Computed values

Ta3CoB4 [Cmcm]
functional: r²SCAN
volume: 10.3 Å³ per atom

tetragonal BaSrYTaO$_6$ [P4$_2$/n]
functional: a fit to the RPA's screening (on r2SCAN's bands)
inverse range of the screening: 1.39 Å⁻¹

trigonal Ca$_4$Ga$_5$As [P3m1]
functional: r²SCAN
remark: the magnetic order is undecided
largest atomic moment: 0.11 μB
magnetisation: 0.00 T
size of the spin polarisation at Fermi level: 3 %

monoclinic InWO$_3$ [C2/c]
functional: r²SCAN
volume: 13.7 Å³ per atom

Y3Rh2Ge [Immm]
functional: r²SCAN
volume: 21.5 Å³ per atom

cubic FePdAl$_2$ [Pm$\bar{3}$m]
functional: r²SCAN
volume: 13.0 Å³ per atom

trigonal Cs$_3$Eu$_2$F$_9$ [P$\bar{3}$m1]
functional: the free ion's multiplets
free f ion's effective moment at 300 K: 3.1 μB

hexagonal CrZnP$_2$ [P6$_3$/mmc]
functional: r²SCAN
net moment: 0.00 μB per atom

rhombohedral Nb$_3$Fe$_8$Zn [R3m]
functional: r²SCAN
net moment: 0.00 μB per atom

monoclinic LiFeRh$_4$Ga$_6$ [C2/m]
functional: r²SCAN
net moment: 0.00 μB per atom

monoclinic Co$_2$RuBe$_3$(111) surface [C2/m]
functional: r²SCAN
surface energy: 2.39 J/m²

monoclinic Bi$_2$MnHfS$_6$ [C2/m]
functional: r2SCAN+rVV10
energy of formation: -0.97 eV per atom

Zr2S5 [C2/m]
functional: r2SCAN+rVV10
density: 3.76 g/cm³
energy above competing phases: 23 meV/atom
cohesive energy: 5.48 eV/atom
experimental value: Zr2S5 (phase not stated): density 4.1 g/cm³

orthorhombic RbCdInBi$_2$ [Cmme]
functional: r²SCAN
net moment: 0.00 μB per atom

orthorhombic Th$_2$GaP [Cmcm]
functional: HSE
computed band gap: 0.00 eV

monoclinic GeNb$_2$O$_5$ [P2$_1$/c]
functional: r²SCAN
volume: 13.0 Å³ per atom

trigonal BaCo$_2$N$_2$ [P$\bar{3}$m1]
functional: r²SCAN
density: 6.98 g/cm³
energy above competing phases: 348 meV/atom
cohesive energy: 4.27 eV/atom
states at Fermi level: 0.41 per eV per atom

orthorhombic Ti$_4$MoNi$_3$ [Pmm2]
functional: r²SCAN
volume: 14.3 Å³ per atom

tetragonal NaMgIrH$_6$ [P4/nmm]
functional: r²SCAN
net moment: 0.00 μB per atom

Mg4BAsSe4 [Pca21], no spin
functional: r2SCAN+rVV10
volume: 19.6 Å³ per atom

BaZrWN4 [I-4]
functional: r²SCAN
density: 5.33 g/cm³
energy above competing phases: 21 meV/atom
cohesive energy: 6.15 eV/atom

triclinic Ga$_2$Si$_2$O$_7$ [P$\bar{1}$]
functional: r²SCAN
density: 4.22 g/cm³
cohesive energy: 5.74 eV/atom

Rb3AsTeS3 [Pnma], (010) surface
functional: r²SCAN
surface energy: 0.19 J/m²

tetragonal Ag$_2$CdGeTe$_4$ [P$\bar{4}$2$_1$m]
functional: r2SCAN+rVV10
bulk modulus: 46 GPa